Computed values

TiIrCu in Cmcm, #63
functional: HSE06
remark: without LO-TO splitting
maximum zone-center phonon frequency (no LO-TO splitting): 290 cm⁻¹

KHI2 in I4/mcm, +3% biaxial strain in the (001) plane
functional: HSE06
remark: without LO-TO splitting
maximum zone-center phonon frequency (no LO-TO splitting): 666 cm⁻¹

TiTa2C2 in Immm, #71
functional: HSEsol
remark: without LO-TO splitting
maximum zone-center phonon frequency (no LO-TO splitting): 702 cm⁻¹

HfZrB2 in P4/mmm, #123
functional: PBEsol
remark: without LO-TO splitting
maximum zone-center phonon frequency (no LO-TO splitting): 557 cm⁻¹

TeS2 in C2
functional: r²SCAN+D3(BJ)
remark: doubtful: it relaxed to a cell whose proportions differ from the given one's by over 8%; without LO-TO splitting
maximum zone-center phonon frequency (no LO-TO splitting): 417 cm⁻¹

HfPt2Se4Te2 in P-3m1, #164, cell parameters taken from TiPt2Se4Te2
functional: rVV10
remark: without LO-TO splitting
maximum zone-center phonon frequency (no LO-TO splitting): 204 cm⁻¹

AuSnSb in P213, #198
functional: r2SCAN
remark: without LO-TO splitting
maximum zone-center phonon frequency (no LO-TO splitting): 161 cm⁻¹

IrAlF6 in R-3, #148
functional: HISS
remark: without LO-TO splitting
maximum zone-center phonon frequency (no LO-TO splitting): 705 cm⁻¹

GaAl2As2Sb in Imm2, #44
functional: PET-OMAD-S (machine-learned potential)
remark: without LO-TO splitting
maximum zone-center phonon frequency (no LO-TO splitting): 343 cm⁻¹

Cs5F4Cl in C2/m, #12, shear strain of +2.25% between the [100] and [010] directions
functional: r2SCAN
remark: without LO-TO splitting
maximum zone-center phonon frequency (no LO-TO splitting): 201 cm⁻¹

Mg2Zn2STe3 in Pmm2, #25
functional: r2SCAN
remark: without LO-TO splitting
maximum zone-center phonon frequency (no LO-TO splitting): 339 cm⁻¹

In3AlS6 in Cm, #8
functional: PET-OMat-S+D3(BJ) (machine-learned potential)
remark: without LO-TO splitting
maximum zone-center phonon frequency (no LO-TO splitting): 535 cm⁻¹